With RPBE//rev-vdW-DF2, we obtain for the reaction Ru(Me-amd)2(CO)2* → Ru(Me-amd)(CO)2* + Me-amd* on Ru(0001) precovered with 5.0 H per nm² (1.59 nm² cell, Me-amd: N,N'-dimethylacetamidinate) (remark: the search may have missed a lower arrangement of the layer; the clean surface was searched harder than the layer) a TS energy shift, covered minus clean surface, gas-referenced of 0.64 eV.
With RPBE//rev-vdW-DF2, we obtain for the reaction of adsorbed HCOOH with adsorbed Cl to give adsorbed HCOO and adsorbed HCl on Mo(321) pre-covered with 7.2 Cl atoms per nm² (cell cross-section 1.11 nm^2) (remark: the barrier may be too high, as the path starts above the reactants' lowest state; the layer rearranges into a higher form than its reference, and a lower one may exist; it binds differently on the clean surface) a TS energy shift, covered minus clean surface, gas-referenced of 2.39 eV.
With rev-vdW-DF2, we obtain for N<sub>2</sub>O* → N<sub>2</sub>* + O* on Ir(111) precovered with 7.8 Cl/nm² (cell cross-section 1.03 nm^2) (remark: this method missed its lab check on clean surfaces' barriers; the layer rearranges into a higher form than its reference, and a lower one may exist; the search may have missed a lower arrangement of the layer; it binds differently on the clean surface) a TS energy shift, covered minus clean surface, gas-referenced of 0.78 eV.
Calculations on O<sub>2</sub>* → 2 O* over MeCp-covered Rh(111) at a MeCp density of 1.9 nm⁻² (cell cross-section 1.57 nm^2) with r2SCAN+rVV10//rev-vdW-DF2 (remark: the same calculation in rev-vdW-DF2 missed its lab check on clean surfaces' barriers; the slab's lower magnetic state isn't used; the clean surface's value is doubtful; the clean surface's cell may differ in width) yield a TS energy shift, covered minus clean surface, gas-referenced of -0.22 eV.